Computed values

[HSE06] F6SiSr [R-3, No. 148]: energy of formation = -3.67 eV/atom
[PBEsol] As4Ga4In3Sb3 [R3m, No. 160]: energy of formation = -0.15 eV/atom